Calculated properties

crystal, system, functional, remark, 0 K thermochemical threshold energy [eV]
the gas-phase dissociative electron attachment e⁻ + VCp(OH) → V(OH)⁻ + Cp, -, PBE0-D3(BJ)//ωB97X-D3(BJ), not checked against measurements, 3.91
gas-phase dissociative electron attachment e⁻ + BMe2(OPh) → BMe(OPh) + CH3⁻, -, B2GP-PLYP-D3(BJ)//ωB97X-D3(BJ), not checked against measurements, 4.41
gas-phase dissociative electron attachment e⁻ + Te(tBu)Cl → TeCl + tBu⁻, -, ωB97M-V//ωB97X-D3(BJ), not checked against measurements, 2.19
gas-phase dissociative electron attachment e⁻ + MoCp(NO) → MoCp + NO⁻, -, CCSD(T)//ωB97X-D3(BJ), not checked against measurements; some of this molecule's thresholds have a large triples correction; a ground state's spin is unsure, 3.56
gas-phase dissociative electron attachment e⁻ + V(NtBu)I3 → VI3⁻ + NtBu, -, ωB97M-V//ωB97X-D3(BJ), not checked against measurements; far from the other functionals; the double hybrid and the other functionals disagree, -0.04
gas-phase dissociative electron attachment e⁻ + Te(OH)(OtBu) → Te(OtBu)⁻ + OH, -, B2GP-PLYP-D3(BJ)//ωB97X-D3(BJ), not checked against measurements, 1.05
the gas-phase ion-pair formation e⁻ + YCl2(OtBu) → YCl(OtBu)⁺ + Cl⁻ + e⁻, -, ωB97M-V//ωB97X-D3(BJ), not checked against measurements, 7.60
gas-phase dissociative ionization e⁻ + SeMe(OSiMe3) → Se(OSiMe3)⁺ + CH3 + 2 e⁻, -, CCSD(T)//ωB97X-D3(BJ), not checked against measurements, 10.67
the gas-phase ion-pair formation e⁻ + MnCp(CO)2(NCMe) → MnCp(CO)2⁻ + MeCN⁺ + e⁻, NCMe: acetonitrile, r²SCAN-D4//ωB97X-D3(BJ), not checked against measurements; the double hybrid and the other functionals disagree, 11.47
gas-phase dissociative electron attachment e⁻ + InCl2(iPr-amd) → InCl(iPr-amd)⁻ + Cl, "iPr-amd: N,N'-diisopropylacetamidinato", r²SCAN-D4//ωB97X-D3(BJ), not checked against measurements, 1.87
gas-phase ion-pair formation e⁻ + MgCp(NHtBu) → MgCp⁻ + NHtBu⁺ (rearranged) + e⁻, -, r²SCAN-D4//ωB97X-D3(BJ), not checked against measurements, 7.36
the gas-phase dissociative electron attachment e⁻ + SeMe(NEt2) → Se(NEt2) + CH3⁻, -, CCSD(T)//ωB97X-D3(BJ), not checked against measurements, 2.16